{"formula": "AlN (aluminium nitride)", "case": "Y–Mg complex (Y_{Al}–Mg_{Al}), charge 0, spin 1/2, about Cs symmetry, nucleus: N with 3 Al at 1.84 to 1.86 Å and 1 Mg at 1.98 Å, 3.09 Å from the atom with the most spin, mean of 2 alike", "xc": "HSE06", "smallest-magnitude principal value of the ¹⁴N hyperfine tensor [MHz]": -0.44, "¹⁴N A-tensor eigenvalue of intermediate magnitude [MHz]": -0.46, "A(¹⁴N) principal value (largest in magnitude) [MHz]": 4.61, "core spin-polarisation contribution to the ¹⁴N Fermi contact term [MHz]": -1.55}